Calculated properties

Compound; Symmetry; Theory; Remark; Formation energy [eV per atom]; measured
PtZrS2Se2; P2/m; r²SCAN+D3(BJ)-ATM; -; -1.03; -
CrGa2O5; Cmcm; PBE+U; -; -2.11; -
beta-InSe; -; SevenNet-l3i5 (machine-learned potential); doubtful: it includes the strain energy of another functional's geometry; -0.51; InSe (phase not stated): formation enthalpy -118 kJ/mol (powder, 298.15 K, uncertainty 13 kJ/mol, auxiliary data not documented, oxygen combustion calorimetry)
ordered Cd0.5Zn0.5Se; P3m1; GGA-PBE; -; -0.64; -
ordered LiCa2Hg0.5Cd0.5; R-3m; GGA-PBEsol; -; -0.26; -
Ga2Al3P3As2; Cm; DFT-LDA; -; -0.50; -
TaAlO4; P-4m2; DFT-LDA; doubtful: it includes the strain energy of another functional's geometry; -3.11; -
ordered RuSn0.5Si0.5; P2_1; MACE-MPA-0 (machine-learned potential); -; -0.30; -